DFT results

Pb-doped 4H-SiC (P6₃mc, 3.0×10²¹ cm⁻³, 6.25% of C sites substituted), charge-neutral periodic doping, hexagonal site bonded to 4 silicon atoms, cell fixed to the undoped r2SCAN lattice, dopant site symmetry 3m, no spin-orbit interaction | TASK on r²SCAN geometries (remark: not checked against measurements; the structure may be peculiar to so small a cell; another form is close in energy, and other methods may prefer it; the doped cell is a semimetal) | energy of the lowest VBM-derived level in the doped crystal relative to the undoped VBM: -0.351 eV | spectral weight carried by the lowest component of the split valence band maximum: 70 % | energy shift upon doping of the second-lowest component of the split valence band maximum: 3.573 eV | Bloch spectral weight of the second level of the split VBM in order of increasing energy: 7 %
F-43m phase of AlAs with Ge-for-As substitution at 6.25% of the As positions (doping level 1.4×10²¹ cm⁻³), periodic neutral impurities, r2SCAN lattice of the undoped host, spin-orbit coupling neglected | LAK on r²SCAN geometries (remark: not checked against measurements) | energy of the lowest VBM-derived level in the doped crystal relative to the undoped VBM: -0.480 eV | spectral weight carried by the lowest component of the split valence band maximum: 18 % | energy shift upon doping of the second-lowest component of the split valence band maximum: 0.302 eV | Bloch spectral weight of the second level of the split VBM in order of increasing energy: 81 %
4H-SiC (P63mc) with Be on 2.78% of the Si sites (1.3×10²¹ cm⁻³), periodic array of neutral dopants, site beside 4 C (hexagonal), at the undoped r2SCAN lattice, site symmetry 3m, no spin-orbit coupling | HSE06 on r²SCAN geometries (remark: not checked against measurements; another form is close in energy, and other methods may prefer it; its carriers are neither clearly free nor bound; the valence band edge is ill-defined) | ΔE on doping, lowest split VBM level (minority spin): -0.195 eV | minority-spin spectral weight of the lowest level of the split valence band edge: 53 % | doping-induced energy shift of the second-lowest VBM sublevel, minority spin: 0.681 eV | minority-spin spectral weight of the second-lowest level of the split valence band edge: 45 %
F-43m phase of AlAs with Cd-for-Al substitution at 6.25% of the Al positions (doping level 1.4×10²¹ cm⁻³), periodic neutral impurities, r2SCAN lattice of the undoped host, spin-orbit coupling neglected | LAK on r²SCAN geometries (remark: not checked against measurements) | energy of the lowest VBM-derived level in the doped crystal relative to the undoped VBM: -0.524 eV | spectral weight carried by the lowest component of the split valence band maximum: 17 % | energy shift upon doping of the second-lowest component of the split valence band maximum: 0.231 eV | Bloch spectral weight of the second level of the split VBM in order of increasing energy: 80 %
2H-MoSe$_{2}$ (P63/mmc) substitutionally doped with zirconium to 6.7×10²⁰ cm⁻³ (4.17% of the molybdenum sites), bulk layered structure, periodically repeated neutral impurities, r2SCAN+rVV10 lattice of the pure host, spin-orbit coupling not included | HSE06 on r²SCAN+rVV10 geometries (remark: not checked against measurements; its carriers are neither clearly free nor bound; the valence band edge is ill-defined) | energy of the lowest VBM-derived level in the doped crystal relative to the undoped VBM: -0.508 eV | spectral weight carried by the lowest component of the split valence band maximum: 18 % | energy shift upon doping of the second-lowest component of the split valence band maximum: 0.227 eV | Bloch spectral weight of the second level of the split VBM in order of increasing energy: 80 %
P-4m2 Si$_{3}$Ge with 3.8×10²⁰ Tl atoms/cm³ occupying 1.04% of the Si positions, ordered alloy, periodic neutral dopants, site beside 2 Si and 2 Ge, undoped r2SCAN lattice, site symmetry mm2, no SOC | TASK on r²SCAN geometries (remark: not checked against measurements; another form is close in energy, and other methods may prefer it) | energy of the lowest VBM-derived level in the doped crystal relative to the undoped VBM: -0.480 eV | spectral weight carried by the lowest component of the split valence band maximum: 7 % | energy shift upon doping of the second-lowest component of the split valence band maximum: -0.370 eV | Bloch spectral weight of the second level of the split VBM in order of increasing energy: 13 % | doping-induced shift of the third-lowest split valence band edge level: 0.130 eV | spectral weight of the third-lowest VBM-derived level: 42 %
Si3Ge (P-4m2) with N on 0.521% of the Si sites (1.9×10²⁰ cm⁻³), ordered alloy, periodic array of neutral dopants, site beside 4 Si, at the undoped r2SCAN lattice, site symmetry m, no spin-orbit coupling | LAK on r²SCAN geometries (remark: not checked against measurements) | shift of the lowest majority-spin VBM-derived level upon doping: -0.020 eV | majority-spin spectral weight of the lowest VBM sublevel: 57 % | doping-induced shift of the second-lowest level of the split valence band edge (majority spin): 0.051 eV | majority-spin spectral weight carried by the second-lowest level arising from the splitting of the valence band maximum (VBM): 35 %
heavily doped Si (Fd-3m) with Zn substituting for 0.781% of the host atoms (3.9×10²⁰ cm⁻³), periodic neutral impurities, r2SCAN lattice of the undoped host, spin-orbit coupling neglected | r2SCAN (remark: not checked against measurements; its carriers are neither clearly free nor bound; the valence band edge is ill-defined) | energy of the lowest VBM-derived level in the doped crystal relative to the undoped VBM: -0.274 eV | spectral weight carried by the lowest component of the split valence band maximum: 34 % | energy shift upon doping of the second-lowest component of the split valence band maximum: 0.240 eV | Bloch spectral weight of the second level of the split VBM in order of increasing energy: 65 %
2H-MoSe2 (P63/mmc) with Ru on 4.17% of the Mo sites (6.7×10²⁰ cm⁻³), bulk layered crystal, periodic array of neutral dopants, at the undoped r2SCAN+rVV10 lattice, site symmetry mm2, no spin-orbit coupling | TASK on r²SCAN+rVV10 geometries (remark: not checked against measurements; another form is close in energy, and other methods may prefer it) | energy of the lowest VBM-derived level in the doped crystal relative to the undoped VBM: -0.076 eV | spectral weight carried by the lowest component of the split valence band maximum: 87 % | energy shift upon doping of the second-lowest component of the split valence band maximum: 0.311 eV | Bloch spectral weight of the second level of the split VBM in order of increasing energy: 9 %
2H-MoS$_{2}$ (P63/mmc) substitutionally doped with hafnium to 7.7×10²⁰ cm⁻³ (4.17% of the molybdenum sites), bulk layered structure, periodically repeated neutral impurities, r2SCAN+rVV10 lattice of the pure host, spin-orbit coupling not included | TASK on r²SCAN+rVV10 geometries (remark: not checked against measurements; its carriers just fill a band of the ordered array, and might be free in a random alloy) | energy of the lowest VBM-derived level in the doped crystal relative to the undoped VBM: -0.687 eV | spectral weight carried by the lowest component of the split valence band maximum: 11 % | energy shift upon doping of the second-lowest component of the split valence band maximum: 0.133 eV | Bloch spectral weight of the second level of the split VBM in order of increasing energy: 87 %
InN (P63mc) with Si on 1.39% of the In sites (4.5×10²⁰ cm⁻³), periodic array of neutral dopants, at the undoped r2SCAN lattice, no spin-orbit coupling | TASK on r²SCAN geometries (remark: not checked against measurements) | energy of the lowest VBM-derived level in the doped crystal relative to the undoped VBM: -0.311 eV | spectral weight carried by the lowest component of the split valence band maximum: 9 % | energy shift upon doping of the second-lowest component of the split valence band maximum: 0.003 eV | Bloch spectral weight of the second level of the split VBM in order of increasing energy: 87 %
anatase TiO$_{2}$ (I41/amd) doped with H on 3.12% of the O sites (1.8×10²¹ cm⁻³), periodic neutral impurities, r2SCAN lattice of the undoped host, spin-orbit coupling neglected | LAK on r²SCAN geometries (remark: not checked against measurements) | energy of the lowest VBM-derived level in the doped crystal relative to the undoped VBM: -0.138 eV | spectral weight carried by the lowest component of the split valence band maximum: 8 % | energy shift upon doping of the second-lowest component of the split valence band maximum: -0.081 eV | Bloch spectral weight of the second level of the split VBM in order of increasing energy: 76 %